formula, symmetry, system, expt., method, calculated bandgap [eV]
LaCu2Sn3, P6/mmm, on the lattice of LaCu2Ga3, -, DFT-HSE06, 0.00
SrSnO3, Imma, +2.25% shear strain between [010] and [100], unstrained SrSnO3 (Pnma): band gap = 4.0 eV (approximate value), r2SCAN+D3(BJ), 2.65